Calculated properties

formula, case, functional, remark, diffusion cross-section Q⁽¹⁾ at E = 3000 eV [Å²]
neutral Y atom interacting with a neutral La atom in vacuum, "lowest electronic state found, classical scattering by the repulsive part of the potential, by centre-of-mass energy", scalar-relativistic CCSD(T), not checked against measurements; a point of its curve is missing, 1.02